the 180° domain wall on (31-40) in wurtzite ZnO, an IDB* with a kink every 3½ cells, whose step moves those kinks, at -1% biaxial strain across the polar axis; HSE06 on r2SCAN+rVV10 geometries (remark: not checked against measurements); wall energy 169 mJ/m²; areal energy barrier for rigid domain-wall motion by one step 72.4 mJ/m²
180° polarization domain wall on the (010) plane of orthorhombic Zr₀.₇₅Hf₀.₂₅O₂ (space group No. 29, Pca2_1), with the tetragonal pattern kept and the polar layers in register, cations ordered with one Hf in each 12-atom cell; LDA on r2SCAN+rVV10 geometries (remark: not checked against measurements); wall energy 379.6 mJ/m²; rigid-wall hopping barrier for one step, O staying in its cation tetrahedron 19.2 mJ/m²
180° domain boundary on (31-40) in wurtzite MgS, IDB* with kinks 3.5 u.c. apart, migration step = shift of the existing kinks, -3% biaxial strain ⊥ c; r2SCAN (remark: not checked against measurements); wall energy 118 mJ/m²; areal energy barrier for rigid domain-wall motion by one step 69.6 mJ/m²; ΔP (across the wall) 122.1 μC/cm2
the 180° domain wall on (110) in polar orthorhombic (Pca21) HfO2, a twin that exchanges a and b, by the operation (b,a,-c); HSE06 on r2SCAN+rVV10 geometries (remark: not checked against measurements); wall energy 508 mJ/m²; rigid-wall hopping barrier for one step, O staying in its cation tetrahedron 105.8 mJ/m²
180° polarization domain wall on the (100) plane of orthorhombic ZrO₂ (space group No. 29, Pca2_1), with the tetragonal pattern kept and the polar layers in register; RPA@r2SCAN on r2SCAN+rVV10 geometries (remark: not checked against measurements; in a short cell, with convergence untested); wall energy 197 mJ/m²; rigid-wall hopping barrier for one step, O staying in its cation tetrahedron 66.0 mJ/m²
180° polarization domain wall on the (010) plane of orthorhombic Hf₀.₅Zr₀.₅O₂ (space group No. 29, Pca2_1), with the tetragonal pattern reversed and the polar layers in register, which is locally Pbca, cations ordered in planes that alternate along c, at +2% biaxial strain across the polar axis; LDA on r2SCAN+rVV10 geometries (remark: not checked against measurements); wall energy -2.5 mJ/m²; rigid-wall hopping barrier for one step, O staying in its cation tetrahedron 623.6 mJ/m²
180° domain boundary on (10-10) in wurtzite BeO, (10-10) inversion domain boundary, IDB* structure, εxx = εyy = +4% with z ∥ c; r2SCAN+rVV10 (remark: not checked against measurements); wall energy 193.9 mJ/m²; areal energy barrier for rigid domain-wall motion by one step 422.7 mJ/m²; depinning field for rigid motion of the whole domain wall at 0 K 30 MV/cm; ΔP (across the wall) 227.7 μC/cm2
the 180° domain wall on (31-40) in wurtzite BN, an IDB* with a kink every 3½ cells, whose step moves those kinks, at -4% biaxial strain across the polar axis; PBEsol (remark: not checked against measurements); wall energy 1084.9 mJ/m²; ΔP (across the wall) 458.7 μC/cm2
the 180° domain wall on (11-20) in wurtzite Al0.917In0.083N, the armchair inversion boundary, one random arrangement of 240 sites; r2SCAN on r2SCAN+rVV10 geometries (remark: not checked against measurements); wall energy 275 mJ/m²; average Peierls-type barrier for one-step motion of a flat domain wall 314 mJ/m²
(10-10) 180° domain wall in R3c LiTaO₃, the X wall; PBEsol (remark: not checked against measurements); wall energy 77 mJ/m²; areal energy barrier for rigid domain-wall motion by one step 11.9 mJ/m²; ΔP (across the wall) 117.2 μC/cm2
the 180° domain wall on (21-30) in wurtzite Ga0.750Sc0.250N, an IDB* with a kink every 2½ cells, whose step moves those kinks, one random arrangement of 216 sites; LDA on r2SCAN+rVV10 geometries (remark: not checked against measurements); wall energy 280 mJ/m²
180-degree domain wall lying in the (100) plane of tetragonal PbTi₀.₆₆₇Hf₀.₃₃₃O₃, random solid solution, one 180-site model; r2SCAN on r2SCAN+rVV10 geometries (remark: not checked against measurements; the walls aren't all flat); wall energy 125 mJ/m²
180° domain boundary on (10-10) in wurtzite InN, zigzag domain wall with the IDB* atomic structure; r2SCAN (remark: not checked against measurements; one structure has almost no gap); wall energy 207.7 mJ/m²; areal energy barrier for rigid domain-wall motion by one step 356.7 mJ/m²
head-to-tail 90° domain boundary parallel to (101) in orthorhombic Hf₀.₇₅Zr₀.₂₅O₂ (space group Pca21), a twin that exchanges a and c, by the operation (c,-b,a), cations ordered with one Zr in each 12-atom cell; r2SCAN (remark: not checked against measurements); wall energy 614.1 mJ/m²; rigid-wall hopping barrier for one step, O staying in its cation tetrahedron 63.7 mJ/m²; cross-wall polarization change (O staying in its cation tetrahedron) 72.2 μC/cm2
180° domain boundary on (11-20) in wurtzite ZnS, IDB in the armchair configuration; LDA on r2SCAN+rVV10 geometries (remark: not checked against measurements); wall energy 209.7 mJ/m²; areal energy barrier for rigid domain-wall motion by one step 150.2 mJ/m²
180° domain boundary on (10-10) in wurtzite MgTe, (10-10) inversion domain boundary, IDB* structure, εxx = εyy = +3% with z ∥ c; HSE06 on r2SCAN+rVV10 geometries (remark: not checked against measurements); wall energy 46.9 mJ/m²; areal energy barrier for rigid domain-wall motion by one step 120.0 mJ/m²
180° domain boundary on (11-20) in wurtzite Al₀.₉₁₇Sc₀.₀₄₂B₀.₀₄₂N, armchair inversion domain boundary, single random configuration of 240 sites; LDA on r2SCAN+rVV10 geometries (remark: not checked against measurements); wall energy 291 mJ/m²; average Peierls-type barrier for one-step motion of a flat domain wall 266 mJ/m²
180-degree domain wall lying in the (110) plane of tetragonal KNbO₃, -1% in-plane biaxial strain, polar axis out of plane; PBEsol (remark: not checked against measurements); wall energy 19.3 mJ/m²; ΔP (across the wall) 91.0 μC/cm2
180° domain boundary on (11-20) in wurtzite Al₀.₅₈₃Ga₀.₄₁₇N, armchair inversion domain boundary, single random configuration of 240 sites; LDA on r2SCAN+rVV10 geometries (remark: not checked against measurements); wall energy 347 mJ/m²; average Peierls-type barrier for one-step motion of a flat domain wall 317 mJ/m²
180° domain boundary on (10-10) in wurtzite CdS, (10-10) inversion domain boundary, IDB* structure, εxx = εyy = -3% with z ∥ c; r2SCAN (remark: not checked against measurements); wall energy 129 mJ/m²; areal energy barrier for rigid domain-wall motion by one step 236.7 mJ/m²; ΔP (across the wall) 117.2 μC/cm2
180° domain boundary on (10-10) in wurtzite Zn₀.₉₁₇Mg₀.₀₈₃O, zigzag inversion domain boundary (IDB*), single random configuration of 216 sites; r2SCAN on r2SCAN+rVV10 geometries (remark: not checked against measurements); wall energy 165 mJ/m²; average Peierls-type barrier for one-step motion of a flat domain wall 232 mJ/m²
the 180° domain wall on (10-10) in wurtzite Ga0.667Y0.333N, the zigzag inversion boundary IDB*, one random arrangement of 216 sites; r2SCAN+rVV10 (remark: not checked against measurements); wall energy 173 mJ/m²; average Peierls-type barrier for one-step motion of a flat domain wall 318 mJ/m²
180° domain boundary on (21-30) in wurtzite AlN, IDB* inversion domain boundary, kinks every 2½ unit cells, wall step by motion of these kinks; r2SCAN+rVV10 (remark: not checked against measurements); wall energy 292.4 mJ/m²; areal energy barrier for rigid domain-wall motion by one step 200.9 mJ/m²; depinning field for rigid motion of the whole domain wall at 0 K 27 MV/cm; ΔP (across the wall) 269.7 μC/cm2
180° domain boundary on (10-10) in wurtzite GaP, (10-10) inversion domain boundary, IDB* structure, εxx = εyy = -3% with z ∥ c; r2SCAN (remark: not checked against measurements); wall energy 297.1 mJ/m²; areal energy barrier for rigid domain-wall motion by one step 612.1 mJ/m²; ΔP (across the wall) 199.8 μC/cm2